Within PET-OMat-S (machine-learned potential), WC-type MoN (P-6m2) ([11-20], [0001] shear strain component = +2.4%) is found to have a strain-induced change in total energy of 2.005 meV/atom and a shear stress σs of 2.581 GPa.
Within TM, monoclinic AuAgSr2O4 (C2/m) is found to have a formation energy of -1.55 eV per atom.
Within HSE06, D022 Ga3Nb (+0.8% axial strain in the [001] direction) is found to have a calculated band gap Eg of 0.00 eV.
Within HSE06, tetragonal Al3Cu2Ti (P4/mmm) is found to have a min. optical phonon freq. at Γ (imag. as negative) of 114.9 1/cm.
Within TPSS, rhombohedral RbCl (R3m) is found to have a calculated band gap Eg of 5.31 eV. Measurements on RbCl (NaCl structure, Fm-3m) find a band gap of 8.5 eV.
Tl2SrSnTe4 (I-42m) was studied in r2SCAN (remark: doubtful), where its electron band mass equals 0.47 m0.
Within HSE06, tetragonal V2ZrHfGe2 (I4mm) is found to have a formation energy of -0.77 eV per atom.
Within HSE06, tetragonal Ga2NiPd (P4/mmm) is found to have a near-Fermi-level density of states (DOS, window half-width ≈ 0.2 eV) of 0.290 states/eV per atom and an avg. Fermi velocity vF of 9.331 10⁵ m/s.
Within WC, tetragonal Bi2AgAsS2 (I-4m2) (at a pressure of 1 GPa) is found to have a near-Fermi-level density of states (DOS, window half-width ≈ 0.2 eV) of 0.275 states/eV per atom.
Within HSE06, triclinic RbCs3As4H4 (P1) (remark: without LO-TO splitting) is found to have a top zone-centre optical mode of 2047 1/cm.
tetragonal Au2BrI (P4_2cm) was studied in HSE06+D3(BJ) (remark: doubtful: it relaxed to a cell whose proportions differ from the given one's by over 8%), where its C13 equals 17.38 GPa, its C33 equals 28.08 GPa, its C44 equals 8.14 GPa and its Poisson's ratio νH in the Hill approximation equals 0.350.
cubic Sr3AsBr3 (Pm-3m) was studied in r2SCAN+D3(BJ), where its static dielectric constant equals 9.2.
Within PBEsol, orthorhombic TiZr2Si6 (C222) (remark: without LO-TO splitting) is found to have a top zone-centre optical mode of 372 1/cm.
Within CHGNet 0.3.0 (machine-learned potential), tetragonal SnMg3S4 (P4/mmm) ([100], [001] shear strain component = +5.4%) is found to have a min. optical phonon freq. at Γ (imag. as negative) of -40.54 1/cm.
Within r2SCAN+D3(BJ), ZrSnPtS6 (P3m1) is found to have a calculated band gap Eg of 0.86 eV.
Within HSE06, orthorhombic GaSc3N4 (Pmmm) ((010) in-plane biaxial strain of +0.8%) is found to have a calculated min. direct gap of 1.584 eV.
orthorhombic Bi3Ba2 (Immm) (+2% biaxial strain parallel to (001), zero out-of-plane strain) was studied in LDA, where its near-Fermi-level density of states (DOS, window half-width ≈ 0.2 eV) equals 0.517 states/eV per atom.
tetragonal HfZnN2 (I-42d) ((001) in-plane biaxial strain of +1.6%) was studied in r2SCAN+D3(BJ), where its strain-induced change in total energy equals 3.103 meV/atom and its average in-plane stress (tensile positive) equals 2.290 GPa.
Within PBEsol, tetragonal Ni2PtSi3 (P4/mmm) is found to have a near-Fermi-level density of states (DOS, window half-width ≈ 0.2 eV) of 0.264 states/eV per atom.
rhombohedral AgSr2As (R-3m) was studied in PBEsol, where its average volume per atom equals 32.7 Å³ per atom.
tetragonal CsN3 (P4/mmm) was studied in r2SCAN+rVV10, where its calculated min. direct gap equals 4.198 eV.
Ca2CdBi2 (Cmc21) was studied in PET-OMat-S (machine-learned potential), where its Hill-averaged shear modulus GH equals 17.01 GPa, its E_VRH equals 42.68 GPa, its Poisson's ratio νH in the Hill approximation equals 0.255, its aggregate compressional wave velocity VP equals 2.857 km/s, its aggregate shear-wave velocity VS equals 1.638 km/s and its ΘD (elastic) equals 170.7 K.
Within HSE06, NaAg2GaCl6 (R3) is found to have an average volume per atom of 23.4 Å³ per atom.
Within PET-MAD-S 1.6 (machine-learned potential), tetragonal AlGa2PAs2 (I-4m2) is found to have a Hill-averaged shear modulus GH of 42.57 GPa, an E_VRH of 106.0 GPa, a C11 of 134.9 GPa, a C12 of 23.02 GPa, a C13 of 50.12 GPa and a C33 of 108.9 GPa.
Within PBEsol, Ba2SF2 (P-3m1) is found to have a Hill-averaged shear modulus GH of 25.17 GPa, an E_VRH of 65.30 GPa, a C11 of 83.04 GPa, a C12 of 35.57 GPa and a C13 of 39.63 GPa.
Within TPSS, cubic GaZnScCa (F-43m) is found to have an average volume per atom of 20.9 Å³ per atom.
Within SOGGA, trigonal In4P2AsSb (P3m1) is found to have a min. optical phonon freq. at Γ (imag. as negative) of 27.36 1/cm.
Within PBEsol, monoclinic Na2Se5 (C2/m) (remark: without LO-TO splitting) is found to have a top zone-centre optical mode of 233 1/cm.
trigonal Hf5S3Se5Te2 (P3m1) was studied in LDA, where its near-Fermi-level density of states (DOS, window half-width ≈ 0.4 eV) equals 0.204 states/eV per atom.
B3 MgSe was studied in HSE06 (remark: doubtful: it includes the strain energy of another functional's geometry), where its formation energy equals -1.42 eV per atom. Measurements on MgSe (NaCl type (B1), Fm-3m) find a formation enthalpy of -272 kJ/mol (298 K).
monoclinic NbOClBr2 (C2) (uniaxially strained by -2.4% along [100], zero transverse strain) was studied in r2SCAN+D3(BJ)-ATM, where its strain-induced change in total energy equals 1.073 meV/atom and its axial stress under uniaxial loading (tensile positive) equals -0.597 GPa.
rhombohedral GaNiCaSr (R3m) was studied in SevenNet-l3i5 (machine-learned potential), where its min. optical phonon freq. at Γ (imag. as negative) equals 78.77 1/cm.